First-principles data

formula, space group, system, functional, remark, substitution energy [eV]
monoclinic HfPt3Pd4, C2/m, "Mn-on-Hf substitution, substituted fraction x = 1/4", r²SCAN+rVV10, doubtful: it includes the strain energy of another functional's geometry, 2.54
hexagonal NbW3CN3, P-6m2, "Sb-on-W substitution, substituted fraction x = 1/9", r²SCAN+rVV10, -, 4.65
trigonal TiV8Mo3, P3m1, "Pb-on-Mo substitution (next to 3 Mo, 1 Ti and 12 V), substituted fraction x = 1/9", SevenNet-l3i5 (machine-learned potential), -, 1.23
orthorhombic TaVO5, Pnma, "Ge-on-Ta substitution, substituted fraction x = 1/4", GGA-PBEsol, -, 6.75
zinc-blende BP, F-43m, "Fe substituting for B, 1 in 27", r²SCAN, -, 3.07
monoclinic YLuO3, Cm, "S-on-O substitution (site 7 of 9), substituted fraction x = 1/18", GGA-PBEsol, -, 4.56
Al6PAs5, C222, "Te substituting for As (site 1 of 3), 1 in 10", GGA-PBEsol, -, 1.06
corundum-type In2O3, R-3c, "Pd-on-In substitution, substituted fraction x = 1/12", SevenNet-0 (machine-learned potential), -, 3.72
monoclinic BaSbAs, P21/m, "Sr-on-Ba substitution, substituted fraction x = 1/8", r²SCAN, -, 0.29
monoclinic SrZnF5, C2/c, "Na-on-Sr substitution, substituted fraction x = 1/4", GGA-PBEsol, -, 6.84
cubic RhCoZnGa, F-43m, "In-on-Ga substitution, substituted fraction x = 1/8", MACE-MPA-0 (machine-learned potential), -, 0.98
Ta3Cu, Pm-3n, "Nb substituting for Ta, 1 in 24", GGA-PBEsol, -, -0.07
trigonal Ga5Al3N5P3, P3m1, "In-on-Ga substitution (site 4 of 5), substituted fraction x = 1/15", r²SCAN, -, 1.77
zinc-blende GaN, F-43m, "Rh substituting for Ga, 1 in 16", LDA, doubtful: it includes the strain energy of another functional's geometry, 5.10
hexagonal TiCoSi, P-62m, "Li-on-Co substitution, substituted fraction x = 1/9", TM, doubtful: it includes the strain energy of another functional's geometry, 1.35
monoclinic SnSi6CGe6, Cm, "As-on-Ge substitution (site 6 of 6), substituted fraction x = 1/18", HSE, -, -0.22